Calculated properties

PBE+D3(BJ) gives monoclinic MgCd2TeS2 [Cc] (remark: doubtful) a hole mass (harmonic mean over directions) of 0.748 m_e.
PBEsol+D3 predicts that BeCd4Se2Te3 [Cm] has a hole mass (harmonic mean over directions) of 0.188 m_e.
DFT-PBEsol predicts that CdAl2Se4 [C2] has a hole mass (harmonic mean over directions) of 0.394 m_e.
SCAN predicts that hexagonal SiSbAsO7 [P63] has a hole mass (harmonic mean over directions) of 2.697 m_e.
DFT-PBEsol predicts that monoclinic SnPbGe6Te8 [Cm] has a hole mass (harmonic mean over directions) of 0.093 m_e and an energy of mixing from SnGe3Te4 and PbGe3Te4 in the Cm structure of 0.677 meV/atom.
AM05 gives monoclinic Mg2Zn2SSeTe2 [Pm] (remark: doubtful) a hole mass (harmonic mean over directions) of 0.422 m_e.
PBEsol+D3(BJ) predicts that a nanosheet of monoclinic Bi2Sb4Se6Te3 [C2/m] (number of layers: 2) has a hole mass (harmonic mean over directions) of 0.312 m_e.
DFT-PBE predicts that monoclinic YSc2AlN4 [P2/m] has a hole mass (harmonic mean over directions) of 0.322 m_e, a shear modulus (Hill average) of 125.8 GPa and a Young's modulus (Hill average) of 308.2 GPa.